Calculated properties

cubic Co$_7$Zr$_4$Ge$_6$ [Im-3m] by DFT (LDA) => DOS near E$_F$ (about ±0.4 eV) 0.571 states/eV per atom
tetragonal GaAgPt$_2$ [P4/mmm], Ge$_{\mathrm{Ga}}$ center, 1 in 8 by hybrid DFT (HSE06) => DOS near E$_F$ (about ±0.4 eV) 0.206 states/eV per atom
trigonal SnIr [P-3m1], Ta$_{\mathrm{Sn}}$ center, 1 in 18 by optB86b-vdW => DOS near E$_F$ (about ±0.4 eV) 0.417 states/eV per atom
orthorhombic ZnPd$_3$Sr$_2$Si$_4$ [C222] by r2SCAN+rVV10 => DOS near E$_F$ (about ±0.4 eV) 0.384 states/eV per atom
CrCo2Ni9 [P4/mmm] by vdW-DF2 => DOS near E$_F$ (about ±0.4 eV) 1.453 states/eV per atom, spin polarization around the Fermi energy -32.54 %, largest local spin magnetic moment μ$_{spin}$ 1.633 μ_B
orthorhombic Nb$_2$SrKO$_6$ [Cmmm], C$_{\mathrm{O}}$ center (site 1 of 2), 1 in 18 by HSE03 => DOS near E$_F$ (about ±0.4 eV) 0.126 states/eV per atom
hexagonal FeSr$_3$N$_3$ [P6$_3$/m], neutral V$_{\mathrm{N}}$ center, 28-atom cell by DFT-PBEsol => DOS near E$_F$ (about ±0.4 eV) 0.410 states/eV per atom, spin polarization around the Fermi energy -9.64 %, total spin moment m$_s$ of the cell 0.853 μ_B, largest local spin magnetic moment μ$_{spin}$ 1.445 μ_B
rhombohedral AlVSc$_2$O$_6$ [R3], N$_{\mathrm{O}}$ center (site 2 of 2), 16.7% N by DFT-PBEsol => DOS near E$_F$ (about ±0.4 eV) 0.134 states/eV per atom, spin polarization around the Fermi energy 90.74 %, total spin moment m$_s$ of the cell 1 μ_B, largest local spin magnetic moment μ$_{spin}$ 0.740 μ_B
monoclinic Bi$_2$AgF$_8$ [C2/m], neutral V$_{\mathrm{F}}$ center (next to 2 Ag), 33-atom cell by r2SCAN+D3(BJ)-ATM => DOS near E$_F$ (about ±0.4 eV) 0.165 states/eV per atom
rhombohedral Y$_4$SeS$_2$ [R-3m], P$_{\mathrm{S}}$ center, 1 in 8 by BEEF-vdW => DOS near E$_F$ (about ±0.4 eV) 0.603 states/eV per atom
orthorhombic Cu$_2$Ti(010) [Cmcm], 4.5 Å film by DFT-PBEsol => DOS near E$_F$ (about ±0.4 eV) 0.798 states/eV per atom
orthorhombic NbTa$_6$N$_7$ [Amm2], neutral N$_{\mathrm{i}}$ center, 28-atom cell by hybrid DFT (HSE06) => DOS near E$_F$ (about ±0.4 eV) 0.121 states/eV per atom